MgInAl (C2/m) by DFT-r2SCAN → plasma frequency 8.35 eV, rms Fermi velocity 11.6 ×10⁵ m/s, resistivity times mean free path 8.84 ×10⁻¹⁶ Ω m², lowest plasma frequency 6.86 eV, highest plasma frequency 9.01 eV, resistivity times mean free path along best axis 7.86 ×10⁻¹⁶ Ω m²
Ca2Au5Ga3 (P-4m2) by DFT-r2SCAN → plasma frequency 5.00 eV, rms Fermi velocity 7.49 ×10⁵ m/s, resistivity times mean free path 16.6 ×10⁻¹⁶ Ω m², lowest plasma frequency 3.39 eV, highest plasma frequency 5.64 eV, resistivity times mean free path along best axis 13.2 ×10⁻¹⁶ Ω m²
Sr6RhIr (Amm2) by r2SCAN+rVV10 → plasma frequency 2.57 eV, rms Fermi velocity 3.81 ×10⁵ m/s, resistivity times mean free path 29.8 ×10⁻¹⁶ Ω m², lowest plasma frequency 2.05 eV, highest plasma frequency 3.08 eV, resistivity times mean free path along best axis 20.7 ×10⁻¹⁶ Ω m²
Y3Cu2Si4 (C2/m) by DFT-r2SCAN → plasma frequency 3.37 eV, rms Fermi velocity 4.43 ×10⁵ m/s, resistivity times mean free path 21.3 ×10⁻¹⁶ Ω m², lowest plasma frequency 2.64 eV, highest plasma frequency 3.88 eV, resistivity times mean free path along best axis 17.6 ×10⁻¹⁶ Ω m²
FeIr6Zn (P4/mmm) by DFT-r2SCAN → plasma frequency 4.57 eV, rms Fermi velocity 3.72 ×10⁵ m/s, resistivity times mean free path 10.2 ×10⁻¹⁶ Ω m², lowest plasma frequency 4.55 eV, highest plasma frequency 4.63 eV, resistivity times mean free path along best axis 9.77 ×10⁻¹⁶ Ω m²
Zr2WCo3 (R-3m) by DFT-r2SCAN → plasma frequency 2.50 eV, rms Fermi velocity 2.26 ×10⁵ m/s, resistivity times mean free path 19.5 ×10⁻¹⁶ Ω m², lowest plasma frequency 1.94 eV, highest plasma frequency 2.73 eV, resistivity times mean free path along best axis 16.6 ×10⁻¹⁶ Ω m²
Ni6GaSb (P4/mmm) by DFT-r2SCAN → plasma frequency 1.67 eV, rms Fermi velocity 1.33 ×10⁵ m/s, resistivity times mean free path 29.7 ×10⁻¹⁶ Ω m², lowest plasma frequency 1.18 eV, highest plasma frequency 1.87 eV, resistivity times mean free path along best axis 24.5 ×10⁻¹⁶ Ω m²
La2NiHfS5 (Cmc21) by DFT-r2SCAN → plasma frequency 0.41 eV, rms Fermi velocity 1.62 ×10⁵ m/s, resistivity times mean free path 533 ×10⁻¹⁶ Ω m², lowest plasma frequency 0.32 eV, highest plasma frequency 0.52 eV, resistivity times mean free path along best axis 345 ×10⁻¹⁶ Ω m²
Co3Ir (Cmmm) by DFT-r2SCAN → plasma frequency 6.40 eV, rms Fermi velocity 4.78 ×10⁵ m/s, resistivity times mean free path 6.53 ×10⁻¹⁶ Ω m², lowest plasma frequency 6.14 eV, highest plasma frequency 6.81 eV, resistivity times mean free path along best axis 5.73 ×10⁻¹⁶ Ω m²
Zn8Ga2Al (C2/m) by DFT-r2SCAN → plasma frequency 7.93 eV, rms Fermi velocity 12.4 ×10⁵ m/s, resistivity times mean free path 10.3 ×10⁻¹⁶ Ω m², lowest plasma frequency 6.51 eV, highest plasma frequency 9.00 eV, resistivity times mean free path along best axis 8.39 ×10⁻¹⁶ Ω m²
Zr2ZnSi (P21/m) by DFT-r2SCAN → plasma frequency 3.74 eV, rms Fermi velocity 4.04 ×10⁵ m/s, resistivity times mean free path 14.9 ×10⁻¹⁶ Ω m², lowest plasma frequency 2.39 eV, highest plasma frequency 5.11 eV, resistivity times mean free path along best axis 7.74 ×10⁻¹⁶ Ω m²
CaAu2Zn2Ga2 (R-3m) by DFT-r2SCAN → plasma frequency 6.03 eV, rms Fermi velocity 9.36 ×10⁵ m/s, resistivity times mean free path 13.2 ×10⁻¹⁶ Ω m², lowest plasma frequency 4.48 eV, highest plasma frequency 6.67 eV, resistivity times mean free path along best axis 11.2 ×10⁻¹⁶ Ω m²
MgGaSnS4 (Imma) by DFT-r2SCAN → plasma frequency 2.92 eV, rms Fermi velocity 5.39 ×10⁵ m/s, resistivity times mean free path 32.1 ×10⁻¹⁶ Ω m², lowest plasma frequency 2.29 eV, highest plasma frequency 3.52 eV, resistivity times mean free path along best axis 23.1 ×10⁻¹⁶ Ω m²
TmCo4B (P6/mmm) by DFT-r2SCAN → plasma frequency 3.40 eV, rms Fermi velocity 3.06 ×10⁵ m/s, resistivity times mean free path 15.6 ×10⁻¹⁶ Ω m², lowest plasma frequency 2.95 eV, highest plasma frequency 4.16 eV, resistivity times mean free path along best axis 13.9 ×10⁻¹⁶ Ω m²
Ca3Au3Si (C2/m) by DFT-r2SCAN → plasma frequency 3.33 eV, rms Fermi velocity 4.86 ×10⁵ m/s, resistivity times mean free path 23.1 ×10⁻¹⁶ Ω m², lowest plasma frequency 1.85 eV, highest plasma frequency 3.97 eV, resistivity times mean free path along best axis 15.5 ×10⁻¹⁶ Ω m²
Er6Ni2Ga (Immm) by DFT-r2SCAN → plasma frequency 1.78 eV, rms Fermi velocity 1.85 ×10⁵ m/s, resistivity times mean free path 32.2 ×10⁻¹⁶ Ω m², lowest plasma frequency 1.66 eV, highest plasma frequency 2.01 eV, resistivity times mean free path along best axis 26.2 ×10⁻¹⁶ Ω m²
Rh3Ir3Pt (R-3) by DFT-r2SCAN → plasma frequency 6.25 eV, rms Fermi velocity 4.39 ×10⁵ m/s, resistivity times mean free path 6.06 ×10⁻¹⁶ Ω m², lowest plasma frequency 6.14 eV, highest plasma frequency 6.46 eV, resistivity times mean free path along best axis 5.84 ×10⁻¹⁶ Ω m²
CuMnAsS4 (Imma) by DFT-r2SCAN → plasma frequency 2.03 eV, rms Fermi velocity 2.85 ×10⁵ m/s, resistivity times mean free path 36.9 ×10⁻¹⁶ Ω m², lowest plasma frequency 1.79 eV, highest plasma frequency 2.42 eV, resistivity times mean free path along best axis 27.9 ×10⁻¹⁶ Ω m²
Y2ScZr (P4mm) by DFT-r2SCAN → plasma frequency 2.03 eV, rms Fermi velocity 1.85 ×10⁵ m/s, resistivity times mean free path 23.8 ×10⁻¹⁶ Ω m², lowest plasma frequency 1.92 eV, highest plasma frequency 2.08 eV, resistivity times mean free path along best axis 22.3 ×10⁻¹⁶ Ω m²
Hf3Zr6O (Cmc21) by DFT-r2SCAN → plasma frequency 2.69 eV, rms Fermi velocity 3.34 ×10⁵ m/s, resistivity times mean free path 23.7 ×10⁻¹⁶ Ω m², lowest plasma frequency 1.96 eV, highest plasma frequency 3.69 eV, resistivity times mean free path along best axis 12.5 ×10⁻¹⁶ Ω m²
Sr3ReO6 (P21/c) by DFT-r2SCAN → plasma frequency 0.27 eV, rms Fermi velocity 0.83 ×10⁵ m/s, resistivity times mean free path 623 ×10⁻¹⁶ Ω m², lowest plasma frequency 0.22 eV, highest plasma frequency 0.30 eV, resistivity times mean free path along best axis 535 ×10⁻¹⁶ Ω m²
LiTa2Ru3 (P4/mmm) by DFT-r2SCAN → plasma frequency 4.86 eV, rms Fermi velocity 7.20 ×10⁵ m/s, resistivity times mean free path 15.6 ×10⁻¹⁶ Ω m², lowest plasma frequency 4.42 eV, highest plasma frequency 5.06 eV, resistivity times mean free path along best axis 14.5 ×10⁻¹⁶ Ω m²
NiZn3 (Pm-3m) by DFT-r2SCAN → plasma frequency 8.36 eV, rms Fermi velocity 10.0 ×10⁵ m/s, resistivity times mean free path 7.12 ×10⁻¹⁶ Ω m²
Ba2GeSbTe5 (Cmc21) by r2SCAN+rVV10 → plasma frequency 1.67 eV, rms Fermi velocity 7.00 ×10⁵ m/s, resistivity times mean free path 126 ×10⁻¹⁶ Ω m², lowest plasma frequency 0.23 eV, highest plasma frequency 2.85 eV, resistivity times mean free path along best axis 43.5 ×10⁻¹⁶ Ω m²